Computed values

Calculations on rhombohedral SiBiSe3 (R-3) with optPBE-vdW yield an electron effective mass m* of 0.16 m_0.
Calculations on trigonal Ti3Pt2NiSi3 (P3m1) (-1% uniaxial strain along [11-20]) with r2SCAN yield a mean transverse normal strain of 0.298 %.
As measured, CuTa2O6 (phase not stated) has a band gap of 2.4 eV (approximate). With PBEsol+DMFT, we obtain for trirutile CuTa2O6 a calculated electronic band gap of 3.42 eV.
Measurements on unstrained La2Hf2O7 (pyrochlore, Fd-3m) find a highest zone-centre phonon of 755 cm⁻¹ (powder, highest Raman-active mode, F2g, Raman spectroscopy). Calculations on monoclinic La2Hf2O7 (P21) (on the lattice of La2Ti2O7) with PBEsol (remark: without LO-TO splitting) yield an ω_max(Γ) of 858 cm-1.
Calculations on rhombohedral LiFeHfSnO6 (R3) with PET-OMat-S (machine-learned potential) (remark: not the ground state) yield a lowest zone-center optical phonon frequency (negative if imaginary) of 130.0 cm-1.
With PBEsol, we obtain for NiZnAs (F-43m) a K0 of 127 GPa.
With HSE06, we obtain for trigonal PbHg2S3 (P3m1) (on the lattice of PbCd2S3) (remark: doubtful) a hole effective mass (harmonic mean over directions) of 0.696 m_0.
With r2SCAN, we obtain for Li3VTe4 (P-43m) a hole effective mass (harmonic mean over directions) of 1.122 m_0.
With r2SCAN, we obtain for trigonal Co6NiTa2V2 (P3m1) (-4.5% biaxial strain in the (0001) plane) a volume of 11.6 Å3/atom.
With WC, we obtain for tetragonal Mg2PdAl (P4/mmm) a density of states within about 0.2 eV of the Fermi energy of 0.340 states/eV per atom and a mean magnitude of the group velocity on the Fermi surface of 9.314 10⁵ m/s.
With PET-MAD-S 1.6 (machine-learned potential), we obtain for orthorhombic Mg2PN3 (Cmc21) a GH of 90.83 GPa, a Young's modulus (Voigt–Reuss–Hill average) of 227.5 GPa, a Poisson's ratio νH in the Hill approximation of 0.252, a polycrystalline longitudinal sound velocity of 9.376 km/s, an isotropic aggregate VS of 5.396 km/s and a Debye temperature ΘD from the average sound velocity of 807.4 K.
With rev-vdW-DF2, we obtain for alpha-NbO2 (I41/a) (-0.5% biaxial strain in the (001) plane) a strain energy per atom of 0.585 meV atom⁻¹ and an average in-plane stress (tensile positive) of -1.666 GPa.
Calculations on rutile VO2 (P42/mnm) with LDA+U yield a density of states within about 0.2 eV of the Fermi energy of 0.104 states/eV per atom, a degree of spin polarisation around EF of 100 % and a highest spin magnetic moment among all atomic sites of 1.052 Bohr magnetons.
Calculations on Sn4ZrSTe9 (Cm) with r2SCAN+rVV10 yield a ρ_calc of 6.198 g/cm^3, a mean NN distance of 2.863 angstrom, a unit-cell parameter a of 26.02 angstrom, a cell parameter along the b axis of 4.072 angstrom, a c of 9.252 angstrom and a conventional unit-cell parameter β of 107.3 deg.
Calculations on CoRhAs2 (P21/m) with PET-OMat-S (machine-learned potential) yield a K0 of 154 GPa.
With PBEsol, we obtain for tetragonal CaNiCoC2 (I-4m2) a lowest zone-center optical phonon frequency (negative if imaginary) of 117.0 cm-1.